Formula & Space group & Method & Result \\
\hline
Cs5RbCl6 & C2/m & r²SCAN+rVV10 & effective hole mass m$_h$ parallel to [10$\bar{1}$] 2.8 mₑ; effective hole mass m$_h$ parallel to [101] 12 mₑ; b-axis hole mass m$_h$,b 15 mₑ \\
Cs$_2$TaI$_4$Cl$_2$ & C2/m & r²SCAN+rVV10 & b-axis hole mass m$_h$,b 3.5 mₑ; m*$_h$ (15° off [101]) 5.7 mₑ; m*$_h$ (23° off [10$\bar{1}$]) 33 mₑ \\
Pd$_2$Se$_3$ & Cmcm & r²SCAN+rVV10 & m$_h$* (∥ a) 0.26 mₑ; b-axis hole mass m$_h$,b 2.5 mₑ; hole effective mass along the c axis 6.5 mₑ \\
Ge$_4$Te$_9$ & Pca2$_1$ & r²SCAN+rVV10 & b-axis hole mass m$_h$,b 0.56 mₑ; m$_h$* (∥ a) 1.9 mₑ; hole effective mass along the c axis 2.5 mₑ \\
C$_{10}$H$_{15}$N$_5$O$_2$ & P$\bar{1}$ & r²SCAN+rVV10 & hole effective mass m$_h$* at 12° from [001] 2.7 mₑ; hole effective mass m$_h$* at 12° from the b* axis 3.7 mₑ; hole mass 12° off the a-axis 7.5 mₑ \\
Ca$_6$CrN$_5$ & P6$_3$/mcm & r2SCAN & m$_h$* (ab plane) 36 mₑ; hole effective mass along the c axis 27 mₑ \\
Li$_2$SnCl$_6$ & P$\bar{3}$1m & r²SCAN+rVV10 & m$_h$* (ab plane) 10 mₑ; hole effective mass along the c axis 1.4 mₑ \\
Na$_2$FeAlO$_4$ & P2/m & r²SCAN+U & b-axis hole mass m$_h$,b 0.71 mₑ \\
triniobium octachloride & P$\bar{3}$m1 & r²SCAN+rVV10 & m$_h$* (ab plane) 3.7 mₑ; hole effective mass along the c axis 20 mₑ \\
K$_3$Nd(C$_2$O$_4$)$_3$·3H$_2$O & P$\bar{1}$ & r²SCAN+rVV10 & m*$_h$ (5° off [01$\bar{1}$]) 16 mₑ; hole effective mass at 23° from the normal to the bc plane 36 mₑ \\
K$_3$Y$_2$NpTe$_6$ & C2/m & r²SCAN+rVV10 & hole mass 5° off the a-axis 0.48 mₑ; b-axis hole mass m$_h$,b 0.94 mₑ; hole eff. mass (5° from ab-plane normal) 3.0 mₑ \\
Cs3Ca2H7 & Cmmm & r²SCAN+rVV10 & m$_h$* (∥ a) 0.87 mₑ; hole effective mass along the c axis 0.97 mₑ; b-axis hole mass m$_h$,b 1.8 mₑ \\
Ag2CuF4 & Cmmm & r2SCAN & hole effective mass along the c axis 2.6 mₑ \\
Cu2PtBr6 & R-3 & r²SCAN+rVV10 & m$_h$* (ab plane) 2.2 mₑ; hole effective mass along the c axis 23 mₑ \\
C$_{16}$H$_9$NO$_6$ & Pc & r²SCAN+rVV10 & m$_h$* (∥ a) 2.0 mₑ; hole effective mass perpendicular to the ab plane 7.1 mₑ; b-axis hole mass m$_h$,b 10 mₑ \\
Cs$_3$TaTe$_2$S$_2$ & Fmm2 & r²SCAN+rVV10 & b-axis hole mass m$_h$,b 1.0 mₑ; hole effective mass along the c axis 1.6 mₑ \\